- GeTe (space group Pnma), (100) surface: r²SCAN+D4 ionization potential 4.46 eV
- Ca6Pd3RhO12 (space group P-1), (10-1) surface: r²SCAN ionization potential 3.51 eV
- (010)-oriented triclinic nickel dichromate surface (space group P-1, no. 2): r²SCAN+U ionization potential 8.38 eV
- (100)-oriented tetragonal AgGaGeSiP4 surface (space group I-4, no. 82): r²SCAN+rVV10 ionization potential 5.23 eV
- (110)-oriented cubic Cs2MoSiN4 surface (space group F-43m, no. 216): r²SCAN ionization potential 2.61 eV
- ZnGa2GeN4 (space group Pmn21), (110) surface: r²SCAN ionization potential 5.91 eV
- (010)-oriented orthorhombic Nb2VO4 surface (space group Pnnm, no. 58): r²SCAN+U ionization potential 2.75 eV
- (11-20)-oriented rhombohedral YBiZrO5 surface (space group R3m, no. 160): r²SCAN+rVV10 ionization potential 5.28 eV